Computed values

1. K2SnHfTeSe3 (space group Pm): r²SCAN average distance from Se to its 6 nearest neighbors 3.103 Å, average distance from Te to its 6 nearest neighbors 3.217 Å
2. In3SeS (space group P2/m, #10): r²SCAN average distance from Se to its 6 nearest neighbors 2.958 Å, average distance from S to its 6 nearest neighbors 2.915 Å
3. Pb2CdSeSTe (space group Cm, #8): r²SCAN average distance from Se to its 6 nearest neighbors 3.023 Å, average distance from S to its 6 nearest neighbors 2.971 Å
4. MgPbSn4SeS5 (space group Pm, #6): GGA-PBEsol average distance from Se to its 6 nearest neighbors 2.914 Å, average distance from S to its 6 nearest neighbors 2.867 Å
5. Ba9Te2Se (space group C2/m, #12): GGA-PBEsol average distance from Se to its 6 nearest neighbors 3.239 Å, average distance from Te to its 6 nearest neighbors 3.376 Å
6. Li2ThGeSe4 (space group P2/m, #10): HSE average distance from Se to its 6 nearest neighbors 2.865 Å
7. Ga6Sb3SeS2 (space group C2/m): GGA-PBEsol average distance from Se to its 6 nearest neighbors 2.726 Å, average distance from S to its 6 nearest neighbors 2.649 Å
8. Pb2Sn2Se3Te (space group Cm, #8): HSE average distance from Se to its 6 nearest neighbors 3.082 Å
9. K2SnHfTe2Se2 (space group P2/m, #10): r²SCAN average distance from Se to its 6 nearest neighbors 3.212 Å, average distance from Te to its 6 nearest neighbors 3.186 Å
10. MgPb2SnSe4 (space group P2/m, #10): r²SCAN average distance from Se to its 6 nearest neighbors 2.994 Å
11. PbSnSeTe (space group P2/m, #10): r²SCAN average distance from Se to its 6 nearest neighbors 3.072 Å
12. Pb2Sn2SeSTe2 (space group P2/m, #10): r²SCAN average distance from Se to its 6 nearest neighbors 3.050 Å, average distance from S to its 6 nearest neighbors 3.009 Å
13. La6Sb3SeS2 (space group C2/m, #12): r²SCAN average distance from Se to its 6 nearest neighbors 3.191 Å, average distance from S to its 6 nearest neighbors 3.127 Å
14. CaMg2Se2S (space group Imm2, #44): r²SCAN average distance from Se to its 6 nearest neighbors 2.803 Å
15. In2Sb2SeSTe4 (space group Cm, #8): r²SCAN+D3(BJ) average distance from Se to its 6 nearest neighbors 2.975 Å, average distance from S to its 6 nearest neighbors 2.949 Å
16. Sc6Bi4SeS (space group C2/m): r²SCAN average distance from Se to its 6 nearest neighbors 2.847 Å, average distance from S to its 6 nearest neighbors 2.738 Å